DFT results

Formula	Symmetry	Method	Distance to the next valence band of its spin [eV]
RaNiF4 (radium nickel fluoride)	#36	r2SCAN+U	0.00